DFT results

[optB88-vdW//rev-vdW-DF2] reaction Ru(acac)* + O* → Ru* + CH3C(O)2CHC(CH3)O* on Ru(0001), acac: acetylacetonate (remark: the same calculation in rev-vdW-DF2 missed its lab check; the saddle is only one stage's, and another may be higher; DFT didn't follow the whole path): reaction barrier referenced to the separately adsorbed reactants = 1.77 eV
[rev-vdW-DF2] surface reaction MoO(OH)Br2(ads) + H(ads) → MoOBr2(ads) + H2O(ads) on Mo(111) (remark: this method missed its lab check; the barrier may be far too high, as the path may not begin at the reactant's lowest pose; only an estimate, as no saddle converged; further bonds break past the saddle): reaction barrier referenced to the separately adsorbed reactants = 1.21 eV
[r²SCAN+rVV10//rev-vdW-DF2] reaction Rh(hfac)(CO)2* + O* → Rh(CO)2* + CF3C(O)2CHC(CF3)O* on Rh(111), hfac: hexafluoroacetylacetonate (remark: the same calculation in rev-vdW-DF2 missed its lab check; the saddle is only one stage's, and another may be higher; DFT didn't follow the whole path; the slab's lower magnetic state isn't used): reaction barrier referenced to the separately adsorbed reactants = 1.33 eV